First-principles data

We ran rev-vdW-DF2 on an ordered monolayer of C6H6O (R-OH → RO* + ½ H2, R = phenyl) on (111) face of bare rhodium (3.22 molecules per square nanometre, with 1 in the computational cell) (remark: this kind of calculation missed its lab check) and found that its z_max(molecules) − z_max(uncoated surface), excluding H atoms is 4.1 Å. When an ordered monolayer of the silanetriol C11H27NO3Si (O-H* + R-Si(OH)3 → O-Si(OH)2R* + H2O, R = 11-aminoundecyl) on 4H-SiC(0001), with one OH on each top Si atom (4.07 molecules per nm², 1 per cell) is calculated with rev-vdW-DF2 (remark: this kind of calculation missed its lab check; on the hexagonally stacked one of this polytype's two terraces; the silanes aren't cross-linked), the z_max(molecules) − z_max(uncoated surface), excluding H atoms is 13.2 Å.